DFT results

Within r2SCAN+rVV10, an isolated Au adatom on Ir(111) under 1.5% biaxial tensile strain (remark: the program warned about an electronic state) is found to have an adatom–Ir bond length (shortest) at the lowest-barrier diffusion transition state of 2.61 angstrom, a perpendicular height at the transition state for the most favourable hop, referenced to the clean surface's highest atom of 2.18 angstrom, a q<sub>Bader</sub> at the saddle point of the easiest hop of -0.07 e and an absolute Hirshfeld spin moment of the adatom at the saddle point of the easiest hop of 0.00 Bohr magnetons.
Within r2SCAN+rVV10, a lone W adatom on the Ir-alloyed Mo(110) surface, with Ir in 25% of top-layer sites (remark: the added element's arrangement is assumed) is found to have a nearest Ir neighbor distance at the minimum-energy binding site of 2.41 angstrom, a height above the topmost atom of the clean surface at the most stable adsorption site of 1.53 angstrom, a Bader charge at the preferred adsorption site of 0.07 e and an absolute value of the Hirshfeld-projected spin moment on the adatom, most stable site of 0.00 Bohr magnetons.